Q: What does PBEsol give for BeZn₂CdSeTe₃ (space group Pm)?
A: The electron effective mass is 0.11 electron masses.

Q: What does PBEsol+D3(BJ) give for MgZnSeTe (space group Cc)?
A: The electron effective mass is 0.13 electron masses.